{"compound": "SiH3Cl* dissociation to SiH2Cl* and H* on the Ni/Si-terminated NiSi(111) surface at a preadsorbed Cl coverage of 6.9 nm⁻²", "system": "surface cell area 1.16 nm²", "method": "harmonic transition-state theory on r2SCAN+rVV10//rev-vdW-DF2", "remark": "the same calculation in rev-vdW-DF2 missed its lab check on clean surfaces' barriers; the layer rearranges into a higher form than its reference, and a lower one may exist", "log10 of the reverse rate constant in s⁻¹ at 300 °C, per site at unit coverages": 6.5}
{"compound": "reaction SiHCl3* → SiHCl2* + Cl* on Ni-terminated δ-Ni2Si(100) (axes b < a < c) precovered with 5.7 Cl per nm²", "system": "surface cell area 1.05 nm²", "method": "harmonic transition-state theory on optB88-vdW//rev-vdW-DF2", "remark": "the same calculation in rev-vdW-DF2 missed its lab check on clean surfaces' barriers; the layer rearranges into a higher form than its reference, and a lower one may exist; the barrier may be too high, as the path starts above the reactants' lowest state", "log10 of the reverse rate constant in s⁻¹ at 300 °C, per site at unit coverages": 1.9}
{"compound": "conversion of adsorbed CHC to adsorbed CH plus an adsorbed C atom on the (131) surface of C54-type TiSi2 (Si/Ti-terminated, a < b < c)", "method": "harmonic transition-state theory on r2SCAN+rVV10//rev-vdW-DF2", "remark": "the same calculation in rev-vdW-DF2 missed its lab check on barriers; the surface itself rearranges", "log10 of the reverse rate constant in s⁻¹ at 300 °C, per site at unit coverages": 0.3}
{"compound": "SiH2Cl2* → SiH2Cl* + Cl* on I-precovered, Si-terminated TaSi2(10-12) (6.5 I/nm²)", "system": "surface cell area 1.53 nm²", "method": "harmonic transition-state theory on rev-vdW-DF2", "remark": "this method missed its lab check on clean surfaces' barriers; the surface itself rearranges; an adsorbed state may be short-lived; the layer rearranges into a higher form than its reference, and a lower one may exist; the search may have missed a lower arrangement of the layer", "log10 of the reverse rate constant in s⁻¹ at 300 °C, per site at unit coverages": 6.9}
{"compound": "the reaction SiH2I2* → SiHI2* + H* on Si-terminated MnP-type RhSi(011) (axes b < a < c) precovered with 4.4 CH2CHCH2 per nm²", "system": "1.58 nm² cell", "method": "harmonic transition-state theory on optB88-vdW//rev-vdW-DF2", "remark": "the same calculation in rev-vdW-DF2 missed its lab check on clean surfaces' barriers; the layer rearranges into a higher form than its reference, and a lower one may exist; the barrier may be too low, as DFT didn't follow the whole path", "log10 of the reverse rate constant in s⁻¹ at 300 °C, per site at unit coverages": -2.2}
{"compound": "reaction ZrCl* + H* → Zr* + HCl* on Al-terminated D023-ZrAl3(110)", "method": "harmonic transition-state theory on rev-vdW-DF2", "remark": "this method missed its lab check on barriers; no saddle was found on the path", "log10 of the reverse rate constant in s⁻¹ at 300 °C, per site at unit coverages": 13.0}
{"compound": "SiH3CH3* → SiH2CH3* + H* on the Si-terminated Mo3Si(110) surface with 7.4 CH3/nm² preadsorbed", "system": "surface cell area 1.35 nm²", "method": "harmonic transition-state theory on optB88-vdW//rev-vdW-DF2", "remark": "the same calculation in rev-vdW-DF2 missed its lab check on clean surfaces' barriers; the layer rearranges into a lower form than its reference; the layer has a lower arrangement that the search missed; the layer rearranges into a higher form than its reference, and a lower one may exist", "log10 of the reverse rate constant in s⁻¹ at 300 °C, per site at unit coverages": 7.8}
{"compound": "reaction Ni(CH2CHCH2)(Cp)* + O* → Ni(CH2CHCH2)* + cyclo[CH(O)CHCHCHCH]* on Ni(111)", "method": "harmonic transition-state theory on optB88-vdW//rev-vdW-DF2", "remark": "the same calculation in rev-vdW-DF2 missed its lab check on barriers; the path may rise further; only an estimate, as no saddle converged", "log10 of the reverse rate constant in s⁻¹ at 300 °C, per site at unit coverages": 5.9}
{"compound": "elementary step SiH2I2* → SiHI2* + H* on the Co/Si-terminated CoSi(100) surface precovered by 2.6 acac nm⁻²", "system": "1.56 nm² cell, acac: acetylacetonate", "method": "harmonic transition-state theory on r2SCAN+rVV10//rev-vdW-DF2", "remark": "the same calculation in rev-vdW-DF2 missed its lab check on clean surfaces' barriers; the slab's lower magnetic state isn't used", "log10 of the reverse rate constant in s⁻¹ at 300 °C, per site at unit coverages": 9.1, "log10(sr) at 300 °C, with sr the reactive sticking coefficient without blocking by the layer": 0.0}
{"compound": "step in which adsorbed CHCCCHCHO and adsorbed O react to give adsorbed CHCCCHCO and adsorbed OH on Ir(100)", "method": "harmonic transition-state theory on rev-vdW-DF2", "remark": "this method missed its lab check on barriers; a lower minimum than the products' lies just after the saddle", "log10 of the reverse rate constant in s⁻¹ at 300 °C, per site at unit coverages": 0.6}
{"compound": "conversion of adsorbed H2O to adsorbed OH plus adsorbed hydrogen on Rh(211) covered beforehand by 1.7 hfac per nm²", "system": "1.78 nm² cell, hfac: hexafluoroacetylacetonate", "method": "harmonic transition-state theory on RPBE//rev-vdW-DF2", "remark": "the layer has a lower arrangement that the search missed; counts from the reactant's rearranged layer; the search may have missed a lower arrangement of the layer", "log10 of the reverse rate constant in s⁻¹ at 300 °C, per site at unit coverages": 2.9}
{"compound": "reaction Hf(NH3)CpCl* → Hf(NH3)(Cp)* + Cl* on Hf/N-terminated HfN(100)", "method": "harmonic transition-state theory on optB88-vdW//rev-vdW-DF2", "remark": "the same calculation in rev-vdW-DF2 missed its lab check on barriers; a lower minimum than the products' lies just after the saddle", "log10 of the reverse rate constant in s⁻¹ at 300 °C, per site at unit coverages": 10.1}
{"compound": "splitting of surface-bound HCOOH into surface-bound HCOO and one H adatom on Ru(10-15) with C6H5C2H5 preadsorbed at an areal density of 1.8 nm⁻²", "system": "1.69 nm² cell, PhEt: ethylbenzene", "method": "harmonic transition-state theory on RPBE//rev-vdW-DF2", "log10 of the reverse rate constant in s⁻¹ at 300 °C, per site at unit coverages": -6.7}
{"compound": "the reaction Al(N(CH3)2)2(Cp)* → Al(N(CH3)2)2* + (Cp)* on Al-terminated Ni2Al3(10-11)", "method": "harmonic transition-state theory on RPBE//rev-vdW-DF2", "log10 of the reverse rate constant in s⁻¹ at 300 °C, per site at unit coverages": 2.5, "log10 of the reactive sticking coefficient at 300 °C": -3.1}
{"compound": "SiH2I2* → SiH2I* + I* on Co-precovered, Si-terminated CoSi2(111) (5.4 Co/nm²)", "system": "surface cell area 1.12 nm²", "method": "harmonic transition-state theory on r2SCAN+rVV10//rev-vdW-DF2", "remark": "the same calculation in rev-vdW-DF2 missed its lab check on clean surfaces' barriers; may include the slab's own magnetism; the saddle has no imaginary mode on a rigid slab; the barrier may be too low, as DFT didn't follow the whole path; an earlier saddle may be higher", "log10 of the reverse rate constant in s⁻¹ at 300 °C, per site at unit coverages": -2.7}
{"compound": "surface reaction SiH3SiH2SiH2* → SiH2SiH2* + SiH3* on tetragonal MoSi2(110) (Mo/Si termination)", "method": "harmonic transition-state theory on optB88-vdW//rev-vdW-DF2", "remark": "the same calculation in rev-vdW-DF2 missed its lab check on barriers", "log10 of the reverse rate constant in s⁻¹ at 300 °C, per site at unit coverages": 9.6}
{"compound": "reaction Si3H8* → SiH3SiH2* + SiH3* on Si-terminated IrSi(011) (axes b < a < c) precovered with 2.5 CH2CHCH2 per nm²", "system": "surface cell area 1.57 nm²", "method": "harmonic transition-state theory on optB88-vdW//rev-vdW-DF2", "remark": "the same calculation in rev-vdW-DF2 missed its lab check on clean surfaces' barriers; the layer rearranges into a higher form than its reference, and a lower one may exist; the path may rise further; only an estimate, as no saddle converged; further bonds break past the saddle", "log10 of the reverse rate constant in s⁻¹ at 300 °C, per site at unit coverages": -18.1, "log10(sr) at 300 °C, with sr the reactive sticking coefficient without blocking by the layer": -9.4}
{"compound": "Si2H6* → 2SiH3* step on Si-terminated NbSi2(10-12) + 5.2 I/nm²", "system": "surface cell area 1.53 nm²", "method": "harmonic transition-state theory on RPBE//rev-vdW-DF2", "remark": "the layer rearranges into a higher form than its reference, and a lower one may exist; an adsorbed state may be short-lived; no saddle, and the path may rise further", "log10 of the reverse rate constant in s⁻¹ at 300 °C, per site at unit coverages": -10.7}
{"compound": "the reaction Al(EtCp)(CH3)2* → Al(CH3)2* + (EtCp)* on Al/Ru-terminated RuAl(110)", "method": "harmonic transition-state theory on r2SCAN+rVV10//rev-vdW-DF2", "remark": "the same calculation in rev-vdW-DF2 missed its lab check on barriers; the slab's lower magnetic state isn't used; further bonds break past the saddle", "log10 of the reverse rate constant in s⁻¹ at 300 °C, per site at unit coverages": 7.2, "log10 of the reactive sticking coefficient at 300 °C": 0.0}
{"compound": "H2O2* → 2 OH* on (CH3)3CN-precovered Mo(110) (2.9 (CH3)3CN/nm²)", "system": "surface cell area 1.75 nm²", "method": "harmonic transition-state theory on RPBE//rev-vdW-DF2", "remark": "no saddle, as the path falls straight to the products; may be too fast, as any rise to the separated fragments isn't counted; a reactant or product has no intact minimum", "log10 of the reverse rate constant in s⁻¹ at 300 °C, per site at unit coverages": -29.2}
{"compound": "surface decomposition of SiF3N(CH3)2* to SiF2N(CH3)2* + F* on the Si termination of Mo5Si3(110)", "method": "harmonic transition-state theory on RPBE//rev-vdW-DF2", "log10 of the reverse rate constant in s⁻¹ at 300 °C, per site at unit coverages": -0.1, "log10 of the reactive sticking coefficient at 300 °C": -20.6}
{"compound": "reaction ScCp3* → ScCp2* + (Cp)* on Sc/Si-terminated ScSi(010) (axes c < a < b)", "method": "harmonic transition-state theory on rev-vdW-DF2", "remark": "this method missed its lab check on barriers; only an estimate, as no saddle converged", "log10 of the reverse rate constant in s⁻¹ at 300 °C, per site at unit coverages": 2.8, "log10 of the reactive sticking coefficient at 300 °C": 0.0}
{"compound": "the reaction CH2CCH2O* → CH2CCH2* + O* on Co(0001)", "method": "harmonic transition-state theory on optB88-vdW//rev-vdW-DF2", "remark": "the same calculation in rev-vdW-DF2 missed its lab check on barriers; the program warned about an electronic state", "log10 of the reverse rate constant in s⁻¹ at 300 °C, per site at unit coverages": 3.3}
{"compound": "elementary step AlH(CH3)2* → Al(CH3)2* + H* on the Al/Ni-terminated NiAl(110) surface precovered by 2.4 acac nm⁻²", "system": "1.64 nm² cell, acac: acetylacetonate", "method": "harmonic transition-state theory on rev-vdW-DF2", "remark": "this method missed its lab check on clean surfaces' barriers; the layer rearranges into a lower form than its reference", "log10 of the reverse rate constant in s⁻¹ at 300 °C, per site at unit coverages": 8.0}
{"compound": "reaction Cu(CF3C(O)CC(CF3)O)(vtms)* → Cu(vtms)* + CF3C(O)CC(CF3)O* on Al/Cu-terminated θ-CuAl2(101)", "system": "vtms: vinyltrimethylsilane, SiC5H12", "method": "harmonic transition-state theory on rev-vdW-DF2", "remark": "this method missed its lab check on barriers; the saddle has no imaginary mode on a rigid slab", "log10 of the reverse rate constant in s⁻¹ at 300 °C, per site at unit coverages": 6.8}
{"compound": "reaction Hf(CH3)2Cp2* → Hf(cyclo[CCHCHCHCH])(CH3)2(Cp)* + H* on Si-terminated HfSi(210) (axes b < c < a)", "method": "harmonic transition-state theory on rev-vdW-DF2", "remark": "this method missed its lab check on barriers; an adsorbate's ring lies on the surface, and has nearly left its metal", "log10 of the reverse rate constant in s⁻¹ at 300 °C, per site at unit coverages": 1.3}
{"compound": "reaction Pt(CH3)3(Cp)* + H* → Pt(CH3)2(Cp)* + CH4* on Pt(111)", "method": "harmonic transition-state theory on r2SCAN+rVV10//rev-vdW-DF2", "remark": "the same calculation in rev-vdW-DF2 missed its lab check on barriers; an adsorbate's ring lies on the surface, and has nearly left its metal", "log10 of the reverse rate constant in s⁻¹ at 300 °C, per site at unit coverages": -20.4}
{"compound": "reaction CO* → C* + O* on Ru/Si-terminated CsCl-type RuSi(110) precovered with 14.4 Si per nm²", "system": "surface cell area 0.97 nm²", "method": "harmonic transition-state theory on RPBE//rev-vdW-DF2", "remark": "the surface itself rearranges", "log10 of the reverse rate constant in s⁻¹ at 300 °C, per site at unit coverages": -11.6, "log10 of the reactive sticking coefficient at 300 °C": -13.6}
{"compound": "reaction TaH(NH2)Cp2* → TaHCp2(NH)* + H* on N-terminated ε-TaN(10-11)", "method": "harmonic transition-state theory on optB88-vdW//rev-vdW-DF2", "remark": "the same calculation in rev-vdW-DF2 missed its lab check on barriers", "log10 of the reverse rate constant in s⁻¹ at 300 °C, per site at unit coverages": -3.3}
{"compound": "the reaction Mo(HBr)(NH2)Br* → Mo(NH2)Br* + HBr* on Mo/N-terminated β-Mo2N(001)", "method": "harmonic transition-state theory on RPBE//rev-vdW-DF2", "remark": "the program warned about an electronic state", "log10 of the reverse rate constant in s⁻¹ at 300 °C, per site at unit coverages": 11.7}
{"compound": "reaction Al(C2H5)2(Cp)* → Al(C2H5)(Cp)* + C2H5* on Al/Cu-terminated η2-CuAl(001) (axes b < c < a)", "method": "harmonic transition-state theory on r2SCAN+rVV10//rev-vdW-DF2", "remark": "the same calculation in rev-vdW-DF2 missed its lab check on barriers", "log10 of the reverse rate constant in s⁻¹ at 300 °C, per site at unit coverages": 10.5, "log10 of the reactive sticking coefficient at 300 °C": 0.0}